Calculated properties

1. Sc4SiTe3 (#13): r2SCAN r2SCAN plasma frequency 2.79 eV, electrical resistivity of a square nanowire 8 nm wide at 300 K (r2SCAN) 49.1 μΩ-cm, phonon contribution to the resistivity at 77 K (Ziman formula, r2SCAN meta-GGA) 5.28 μΩ-cm, Drude scattering time τ at 300 K 17.7 fs, temperature coefficient of the phonon-limited resistivity at 300 K in r2SCAN 0.369 % per K, resistivity ratio of the least conductive to the most conductive direction at the r2SCAN level 2.33